First-principles data

CCSD(T)//ωB97X-D3(BJ) gives gas-phase ligand exchange between Ti(CH<sub>3</sub>)Cl<sub>3</sub> and Zn(C<sub>2</sub>H<sub>5</sub>)<sub>2</sub> to form Ti(C<sub>2</sub>H<sub>5</sub>)Cl<sub>3</sub> and Zn(C<sub>2</sub>H<sub>5</sub>)(CH<sub>3</sub>) (remark: not checked against measurements) an enthalpy of reaction at 298 K of -17.1 kJ/mol.

r2SCAN+rVV10 gives an unsupported 8-cation-layer Hf<sub>0.5</sub>Zr<sub>0.5</sub>O<sub>2</sub> (100) slab cleaved from the tetragonal P42/nmc phase (indexing cell: 3.6 × 3.6 × 5.2 Å, cation order: alternating Hf/Zr planes, HF coverage: 1 per 37 Å² cell on each face) (remark: the same calculation in HSE06 missed its lab check; it may have no barrier to the lower form; sensitive to the arrangement of H; only metastable; the k-mesh can miss a band edge) an IP (bulk VBM, average of both sides) of 7.64 eV.

RPBE gives the fcc Ir Σ9 (221)[1-10] symmetrical tilt grain boundary containing Mg (boundary loaded with 1.13 solute atoms per nm²) (remark: the same calculation in r2SCAN missed its lab check) a ΔE<sub>seg</sub> of the lowest-energy segregation site vs. the most stable bulk Ir site (negative = favourable) of -0.21 eV.

r2SCAN+rVV10//rev-vdW-DF2 predicts that the elementary step *MoF<sub>6</sub> + *Si(CH<sub>3</sub>)<sub>3</sub> → *MoF<sub>5</sub> + *SiF(CH<sub>3</sub>)<sub>3</sub> on the Mo(110) surface (remark: this method puts whole depositions too far uphill; an adsorbed state has a lower form, perhaps behind a barrier) has a ΔE<sub>r</sub> (each adsorbed species calculated separately) of -1.24 eV.

r2SCAN+rVV10 predicts that a free-standing (111) film of 5 cation layers cut from monoclinic (P21/c) HfO2 (with 3 HCl taken up on each face per 49 Å² cell) (remark: not checked against measurements; sensitive to the arrangement of H) has a magnitude of the vacuum potential step across the slab of 0.00 eV and a Δ(E<sub>vac</sub> − E<sub>VBM</sub>) relative to the bare film (bulk VBM, mean of the two faces) of 1.70 eV.

hybrid DFT (HSE06) gives a B<sub>Si</sub>-C<sub>Si</sub> pair in beta-silicon nitride in No. 176 (net spin moment: 2 μB for charge +1, 1 μB for charge 0, metastable defect configuration for charge +1) (remark: such values missed their lab check) an effective mode energy in charge state +1, one-dimensional +1/0 configuration coordinate of 56 meV, an E<sub>rel</sub> (q = 0, from the q = +1 geometry) of 1.01 eV, a dimensionless Huang–Rhys coupling constant S for the defect relaxing in charge state 0 from its charge +1 geometry of 14, an effective mode energy in charge state 0, one-dimensional +1/0 configuration coordinate of 67 meV and a free-to-bound emission linewidth at 0 K (electron capture in charge state +1) of 0.67 eV.

r2SCAN on HSE06 geometries predicts that a Sn<sub>C</sub>-V<sub>C</sub> pair in carbon in No. 227 (charge +1, spin 1/2, about C2h symmetry, nucleus: Sn with 6 C at 2.09 to 2.10 Å, part of the defect, 2.09 Å from the atom with the most spin) (remark: the isotropic part lacks core polarization) has a Fermi contact term of the ¹¹⁹Sn hyperfine interaction of 1168 MHz and an anisotropic ¹¹⁹Sn hyperfine coupling constant b (A∥ = a + 2b) of -14.1 MHz.

DFT (r2SCAN) predicts that an O atom (bonded to 1 In, 1 Ga and 1 Zn; 2.53 Å from the defect) at an O vacancy (charge +2; the missing O was bonded to 2 In and 1 Ga; nearest metals Ga at 1.7 Å, In at 2.1 Å, In at 2.3 Å, In at 3.2 Å and Ga at 3.3 Å) in In-Ga-Zn oxide (amorphous, 3:1:1 metal atomic ratio) (remark: such values missed their lab check; a learned potential made the glass) has a ¹⁷O quadrupolar coupling constant C_Q of 4.94 MHz and a quadrupolar asymmetry of 0.17.

DFT (r2SCAN) gives a Ga atom (neighbours O at 1.81, 1.83, 1.88 and 2.07 Å; nearest metal Ga at 2.84 Å; 2.88 Å from the defect) at an O vacancy (charge +2; the missing O was bonded to 1 In and 2 Ga; nearest metals In at 2.3 Å, Ga at 2.5 Å, Ga at 2.9 Å, Ga at 3.1 Å and Ga at 3.3 Å) in amorphous In-Ga oxide (In:Ga = 1:5) (remark: not checked against measurements; a learned potential made the glass; includes a lasting rearrangement of the glass; without the cell's charged background, about 0.2 eV higher per unit of positive charge; with the core hole its sign may differ) an initial-state Ga 1s core-level binding energy shift relative to the Ga average in the defect-free film of 0.92 eV and an initial-state gallium 1s core-electron binding energy minus that of the same atom without the defect of 0.41 eV.

ωB97M-V//r2SCAN+rVV10 gives the reaction La(NH2)3* → La vacancy + La(NH2)3(g) at a top La atom (originally bonded to 8 Cl) on (10-10)-oriented LaCl<sub>3</sub> surface (in-plane supercell area: 1.96 nm2) (remark: not checked against measurements; a state may be metastable) an E<sub>des</sub> of the etch product of 5.56 eV.

r2SCAN+rVV10 predicts that the etch step (*NH)Si(CH3)3 + HCl(g) → *NH2 + SiCl(CH3)3(g) (HCl breaking the last Si-N back bond) on α-cristobalite SiO<sub>2</sub>(101) at a single-silanol coverage of 4.9 groups/nm² (lateral cell size: 1.63 nm²) (remark: the saddle covers only a later part of the step; so low a frequency is only rough) has a ν<sub>imag</sub>(TS) (lower bound) of 124 cm⁻¹.

r2SCAN ΔSCF gives a Zn atom (neighbours O at 1.96, 2.07 and 2.23 Å; H at 1.56 Å; nearest metal Zn at 2.79 Å; 1.56 Å from the defect) at interstitial H (charge -1; as H on metal; nearest metals Zn at 1.6 Å, Ga at 1.9 Å, Ga at 2.7 Å, Zn at 2.7 Å and Zn at 3.6 Å) in amorphous In-Ga-Zn oxide (In:Ga:Zn = 1:3:2) (remark: not checked against measurements; a learned potential made the glass; usually not the lowest form at this charge; without the cell's charged background, about 0.2 eV higher per unit of positive charge) a Zn 2p XPS binding energy shift vs. the mean over Zn atoms in the defect-free film of 0.18 eV.

r2SCAN+rVV10 predicts that an F atom (in C2F3O2; bonded to C; one of 3 alike) of reacted CF3COOH (split into C2F3O2 (on Zr) and H (on O)) on clean m-ZrO<sub>2</sub>(-111) (θ = 0.75 nm⁻²) (remark: other products may be lower) has a d_F-C of 1.33 Å and a z − z(top heavy atom of the adsorbate-free surface) of 2.6 Å.

optB88-vdW//rev-vdW-DF2 gives the reaction SiH2Br* → SiH2* + Br* on Si-terminated Mo5Si3(110) (remark: the same calculation in rev-vdW-DF2 missed its lab check) a barrier height from the adsorbed reactant to the transition state of 0.76 eV.

r2SCAN+rVV10 predicts that the reaction Co* + 2 Cl* + Hhfac(g) → CoCl(hfac)(g) + HCl(g) at the added Co atom (originally bonded to 4 Cl) on CoCl2(10-14) with one added CoCl2 unit (1.49 nm² cell) (remark: this method missed its lab check on which materials etch) has an overall reaction energy per atom removed of 1.04 eV.

r2SCAN on HSE06 geometries predicts that Mn<sub>Ga</sub> in IGZO in No. 10 (Ga and Zn ordered in rows, charge -1, spin 5/2, about Cs symmetry, nucleus: Ga with 5 O at 1.84 to 2.22 Å, 3.33 Å from the atom with the most spin, mean of 2 alike) has a ∫(ρ↑ − ρ↓) dV over the atom's Voronoi cell of 0.007 electrons.

RPBE//rev-vdW-DF2 predicts that the reaction HCOOH* → HCO* + OH* on Ru(0001) precovered with 1.3 cod per nm² (1.59 nm² cell, cod: 1,5-cyclooctadiene) (remark: not checked against measurements) has a ΔE<sub>r</sub> (each adsorbed species calculated separately) of -0.08 eV.

PBEsol on HSE06 geometries predicts that C on Al's site next to Zn on Al's site in alpha-Al2O3 in R-3c (charge -1, spin 1/2, about C1 symmetry, nucleus: C with 3 O at 1.36 to 1.40 Å, part of the defect and with the most spin) has an isotropic HFCC for ¹³C of 327 MHz, a b(¹³C) (where A∥ = a + 2b) of 73.2 MHz and a ∫(ρ↑ − ρ↓) dV over the atom's Voronoi cell of 0.623 electrons.

r2SCAN ΔSCF on r2SCAN+rVV10 geometries predicts that an F atom (bonded to Ta; F-Ta 1.88 Å; one of 4 alike) of intact adsorbed TaF5 on H-capped Si(111) with H bonded 1:1 to the top-layer Si atoms (θ = 0.87 nm⁻²) (remark: not checked against measurements) has a F 1s core-electron binding-energy shift relative to molecular TaF<sub>5</sub> in the gas phase, F bound to Ta, mean over 5 atoms of -2.58 eV, an initial-state contribution to the F 1s core-level shift relative to F bonded to Ta in gaseous TaF<sub>5</sub>, a mean over 5 such atoms of -0.98 eV and a final-state relaxation contribution to the F 1s core-level binding-energy shift vs. gaseous TaF<sub>5</sub> (F bonded to Ta, mean over 5 such atoms) of -1.60 eV.

DFT (r2SCAN) gives an Al<sub>La</sub>-V<sub>O</sub> pair in A-type lanthana (charge -1, at a 4-fold site of O, C1 but nearly Cs symmetry, local vibrational mode: the 2nd highest of 2, mainly a stretch of O-Al) (remark: may lie within the host's longitudinal optical band) a fraction of the mode's kinetic energy on an O atom 1.85 Å from the defect's Al (larger fraction of 2 such atoms) of 0.40, a fractional contribution to the mode's kinetic energy from the smaller contributor of 2 oxygen atoms 1.85 Å from the defect's aluminum of 0.19, a fraction of the mode's kinetic energy on one O atom 1.84 Å from the defect Al atom of 0.18 and a fraction of the mode's kinetic energy localized on the defect's Al atom of 0.10.

r2SCAN+rVV10 with HSE06 band edges predicts that interstitial Pd in 1T-HfS2 in P-3m1 (remark: a lower state may be missing; less sure for a partly filled d or f shell; a charge may not be stable) has a double donor level (+2/+1) above E<sub>v</sub> of 0.68 eV, a double donor level (+2/+1) below E<sub>c</sub> of 1.18 eV, a donor level (+1/0) above E<sub>v</sub> of 0.74 eV and a donor level (+1/0) below E<sub>c</sub> of 1.11 eV.

HSE06-D3(BJ) on r2SCAN+rVV10 geometries gives a bilayer of BiTeI (Te-Bi-I from the bottom) sliding from AbC AcB to AbC BaC stacking (sites lettered from the bottom, anions in capitals) (remark: not checked against measurements) a change in the electrostatic potential jump, upper minus lower vacuum of -30.2 mV and a reversible 2D polarisation P<sub>⊥</sub> (half the absolute change in perpendicular dipole moment per unit area) of 0.134 pC/m.

r2SCAN+rVV10 gives a single Al adatom on Ag(111) under 3% of biaxial tension a nearest Ag neighbor distance in the transition-state geometry of the most favorable hop of 2.46 Å, a vertical distance above the clean surface's outermost atom at the saddle of the minimum-barrier hop of 1.67 Å, a Bader charge at the saddle point for the most favorable hop of 0.85 e and a magnitude of the adatom's Hirshfeld spin moment at the transition state of the lowest-barrier hop of 0.00 Bohr magnetons.

rev-vdW-DF2 predicts that a bilayer of GaSe-type Ga2SSe (S-Ga-Ga-Se from the bottom) on HfS2 midway between AbC AbbA and AbC BccB stacking (bottom-up stacking notation, uppercase anions, strained into a commensurate 1×1 cell) (remark: not checked against measurements; sensitive to the choice of valence shells) has an energy relative to AbC AbbA stacking of 21.47 meV per unit cell and a van der Waals gap (distance between facing atomic planes) of 3.157 Å.

PBEsol on r2SCAN geometries predicts that the recoil ejection of H from the surface of hydroxylated anatase TiO2(001), with 4.7 terminal OH per nm² (PKA: outermost H with 1 H–O bond to the surface, direction: outward normal, cell: 1.28 nm², temperature: 0 K) (remark: not checked against measurements) has an unrelaxed removal energy of neutral H (all atoms fixed) of 5.55 eV.

RPBE//r2SCAN+rVV10 gives the reaction Cu* + 2 Cl* + Hdmae(g) → Cu vacancy + CuCl(dmae)(g) + HCl(g) (dmae = 2-dimethylaminoethoxide) at a top Cu atom (originally bonded to 4 Cl) on (001)-oriented CuCl<sub>2</sub> surface (in-plane supercell area: 1.67 nm2) (remark: r2SCAN+rVV10 missed its lab check on which materials etch; a lower magnetic state may exist; its electronic state is in doubt) an overall reaction energy per atom removed of 1.40 eV.

PBE0-D3(BJ)//ωB97X-D3(BJ) predicts that gaseous LaH(tBu)2 (name: bis(tert-butyl)hydridolanthanum) (remark: not checked against measurements) has an ionization energy without geometry relaxation of 6.73 eV, an IE_ad of 5.99 eV, a VEA of 0.39 eV, an adiabatic electron affinity EA_ad (anion undergoes rearrangement) of 0.57 eV and a vertical detachment energy of the rearranged negative ion of 0.68 eV.

CCSD(T)//ωB97X-D3(BJ) gives the gas-phase dissociative electron attachment e⁻ + Ta(NtBu)Br → Ta(NtBu)⁻ + Br (remark: not checked against measurements; a ground state's spin is unsure; spin-contaminated) an E<sub>th</sub> (thermochemical, 0 K) of 3.27 eV.

r2SCAN with a full core hole gives an O atom (neighbours Ga at 1.89 Å (which has 4 O), Ga at 1.90 Å (4 O), Zn at 1.97 Å (4 O)) in amorphous Ga-Zn mixed oxide with a molar Ga-to-Zn ratio of 1:2 (quenched, defect-free, sample ID 5, 1 eV broadening applied, energy calibrant: measured ZnO peak) (remark: not checked against measurements; a learned potential made the glass) an oxygen K-edge photoabsorption cross section at peak 1 of 3 of 1.17 Mb, an oxygen K-edge photoabsorption cross section at peak 2 of 3 of 0.59 Mb and an O K-edge XANES intensity at the top of peak 3 of 3 (as a cross section) of 0.50 Mb.

HSE06 on r2SCAN+rVV10 geometries gives an antiparallel bilayer of MgCl2 in AbC AcB stacking (sites lettered from the bottom, anions in capitals) (remark: not checked against measurements; the conduction edge is a shallow state that may depend on the vacuum's width) a computed E<sub>g</sub> of 7.35 eV.

r2SCAN on HSE06 geometries predicts that a Mg<sub>In</sub>-Mg<sub>In</sub> pair in cubic indium(III) oxide (charge -1, spin 1/2, on the In site with 6 O at a mean 2.18 Å and the In site with 6 O at a mean 2.19 Å, about C1 symmetry, nucleus: Mg with 6 O at 2.12 to 2.26 Å, part of the defect, 2.26 Å from the atom with the most spin) (remark: this charge is never the stable one) has a C<sub>Q</sub>(²⁵Mg) of 5.22 MHz and a ∫(ρ↑ − ρ↓) dV over the atom's Voronoi cell of -0.004 electrons.

BEEF-vdW on rev-vdW-DF2 geometries gives an ordered monolayer of the phosphonic acid C6H6F9O3P (R-PO(OH)2 → RPO3H* + ½ H2, R = 1H,1H,2H,2H-perfluorohexyl) on bare RuAl(110) (2.66 molecules per nm², 1 per cell) (remark: this kind of calculation missed its lab check; r2SCAN+rVV10's magnetism here may be an artefact; such changes were mostly too negative) a work function shift ΔΦ on coating of 0.02 eV.